Calculated properties

revPBE gives Hg₅Se₂Te₃(1 0 0) surface (space group C2, no. 5) (film 5.1 angstroms in thickness) (remark: doubtful: it includes the strain energy of another functional's geometry) a specific surface energy of 0.19 J m⁻².

PET-OMAD-S (machine-learned potential) predicts that W₂MoSi₆(0 0 1) surface (space group C222, no. 21) (film 6.6 angstroms in thickness) has a specific surface energy of 2.05 J m⁻².

PBEsol gives the (10-10) surface of HfTa2C3 (space group P-3m1) (5.5 Å film) a specific surface energy of 4.13 J m⁻².

r²SCAN gives IrCuAl₂(1 1 0) surface (space group Cmme, no. 67) (film 6.5 angstroms in thickness) a specific surface energy of 1.78 J m⁻².

PBE+D3 predicts that wurtzite GaN(101̄0) surface (space group P6₃mc, no. 186) (film 8.4 angstroms in thickness) (remark: doubtful: it includes the strain energy of another functional's geometry) has a specific surface energy of 1.91 J m⁻².

In experiments on Ta (Im-3m), the mean surface energy is 2.5 J/m² (solid at melting point). LDA predicts that the (110) surface of Ta (space group Im-3m) (7.0 Å film) (remark: doubtful: it includes the strain energy of another functional's geometry) has a specific surface energy of 2.68 J m⁻².

PET-OMAD-S (machine-learned potential) predicts that the (110) surface of zinc-blende CdTe (space group F-43m) (7.0 Å film) has a specific surface energy of 0.28 J m⁻².

PET-OMat-S (machine-learned potential) predicts that the (100) surface of WIrO4 (space group Cmmm) (6.5 Å film) has a specific surface energy of 1.51 J m⁻².

vdW-DF2 gives LaNiBN(0 0 1) surface (space group P4/nmm, no. 129) (film 22.1 angstroms in thickness) (remark: doubtful: it includes the strain energy of another functional's geometry) a specific surface energy of 0.82 J m⁻².

PBE gives Sc₂AlN₃(1 0 0) surface (space group C2/m, no. 12) (film 13.8 angstroms in thickness) (remark: doubtful: it includes the strain energy of another functional's geometry) a specific surface energy of 2.81 J m⁻².

r²SCAN predicts that Na₂CdPb(1 1 0) surface (space group F4̄3m, no. 216) (film 5.3 angstroms in thickness) (remark: doubtful: it includes the strain energy of another functional's geometry) has a specific surface energy of 0.33 J m⁻².

PBEsol predicts that Ag₃Al(1 0 0) surface (space group I4/mmm, no. 139) (film 8.0 angstroms in thickness) has a specific surface energy of 1.24 J m⁻².

r²SCAN predicts that In₃Al₂As₅(112̄0) surface (space group R3m, no. 160) (film 8.4 angstroms in thickness) has a specific surface energy of 0.61 J m⁻².

PBEsol gives PdNiSi₂(0 1 0) surface (space group Pmc2₁, no. 26) (film 11.7 angstroms in thickness) a specific surface energy of 2.04 J m⁻².

PBEsol predicts that Ga₂AlP₂Sb(112̄0) surface (space group P3m1, no. 156) (film 8.1 angstroms in thickness) (remark: doubtful: it includes the strain energy of another functional's geometry) has a specific surface energy of 0.65 J m⁻².

LDA predicts that the (100) surface of HfSnO4 (space group Cmmm) (6.8 Å film) (remark: doubtful: it includes the strain energy of another functional's geometry) has a specific surface energy of 1.10 J m⁻².